First-principles data

RuCoGeSi in P4mm ((110) in-plane biaxial strain of -2%) was studied in PBEsol, where its lattice constant a equals 3.109 Å, its lattice constant c equals 5.129 Å, its density equals 8.737 g/cm³, its mean distance to the nearest neighbour equals 2.329 Å, its shortest distance from Co to its first shell of neighbours equals 2.295 Å and its longest distance from Co to its first shell of neighbours equals 2.364 Å. Within PBE, GaAlSc3N5 in Imm2 ((010) in-plane biaxial strain of +0.75%) (remark: doubtful) is found to have a static dielectric constant of 173.1. TiHI in P63/mmc was studied in PBE, where its net magnetic moment equals 0.67 μB per atom. Within PBEsol, NiPdPtFe9 in Amm2 is found to have a formation energy of 0.05 eV per atom.